Simulation summary

## LiNbO3-type ZnTiO3 (space group R3c)
r2SCAN+rVV10 results
net magnetization: 0.00 μB per atom

## AlTe (space group P63/mmc)
r2SCAN+rVV10 results
net magnetization: 0.00 μB per atom

## LaGeH (space group Pnma)
r²SCAN results
net magnetization: 0.00 μB per atom

## La3Au3Sb4 (space group I-43d)
HSE results
net magnetization: 0.00 μB per atom

## ordered BiOBr0.5Cl0.5 (space group P4/nmm)
r2SCAN+D4 results
net magnetization: 0.00 μB per atom

## AgBSe2 (space group I-42d)
r2SCANh results
net magnetization: 0.00 μB per atom

## Li4MgAu (space group P3m1)
r²SCAN results
net magnetization: 0.00 μB per atom

## BaPtO3 (space group P63mc)
r²SCAN results
net magnetization: 0.00 μB per atom

## MgIn2Te4 (space group I-4)
r²SCAN results
net magnetization: 0.00 μB per atom

## V2Al3 (space group C2/m)
r²SCAN results
net magnetization: 0.00 μB per atom

## DyNi6Si4 (space group P-6m2)
r²SCAN results
remark: 4f moments left out
net magnetization: 0.00 μB per atom

## Pd3B (space group C2/m)
r²SCAN results
net magnetization: 0.00 μB per atom

## La2SiP (space group Cmcm)
r2SCAN+rVV10 results
net magnetization: 0.00 μB per atom

## PtAg7 (space group Fm-3m)
r²SCAN results
net magnetization: 0.00 μB per atom

## ordered Mg0.5Cd0.5BeSe2 (space group I-42m)
r2SCAN+rVV10 results
net magnetization: 0.00 μB per atom

## EuB2S4 (space group P21/c)
r²SCAN results
remark: the magnetic order is undecided
net magnetization: 1.00 μB per atom

## kochkarite (PbBi4Te7)
HSE06+D3 results
net magnetization: 0.00 μB per atom

## Hg3P8 (space group P-3m1)
r2SCAN+D4 results
net magnetization: 0.00 μB per atom

## Cs3LuI6 (space group C2)
r2SCAN+rVV10 results
net magnetization: 0.00 μB per atom

## Bi(N3)3 (space group P-1)
r2SCAN+D4 results
net magnetization: 0.00 μB per atom

## Na3MgHP2O8 (space group P-1)
r2SCAN+rVV10 results
net magnetization: 0.00 μB per atom

## hexagonal InGaO3
r²SCAN results
net magnetization: 0.00 μB per atom

## Cs2ZnSnTe4 (space group I-42m)
HSE results
net magnetization: 0.00 μB per atom

## VS2 (space group P-6m2)
r2SCAN+rVV10 results
remark: the magnetic order is undecided
net magnetization: 0.00 μB per atom

## BiInTe (space group Pnma)
r2SCAN+rVV10 results
net magnetization: 0.00 μB per atom

## TbS2 (space group P4/nmm)
r2SCAN+rVV10 results
remark: 4f moments left out
net magnetization: 0.00 μB per atom

## YCu4Si3 (space group P4/mmm)
r²SCAN results
net magnetization: 0.00 μB per atom

## Ba3Mn2TiO9 (space group R-3m)
r2SCAN+U results
net magnetization: 0.00 μB per atom

## MgPd5 (space group R32)
r²SCAN results
net magnetization: 0.00 μB per atom

## ordered Cd0.5Zn0.5GeP2 (space group P21212)
HSE results
net magnetization: 0.00 μB per atom

## AuSbF6 (space group R-3)
PBE0 results
net magnetization: 0.00 μB per atom

## ThNF (space group R-3m)
r2SCAN+rVV10 results
net magnetization: 0.00 μB per atom